Simulation summary

With r²SCAN, we obtain for Si diffusion along the Σ7 (321)[-111] symmetric tilt grain boundary in bcc Mo (remark: this method missed its lab check) a segregation energy, E_seg, with respect to the most stable bulk site in Mo (negative for attraction) of -1.01 eV.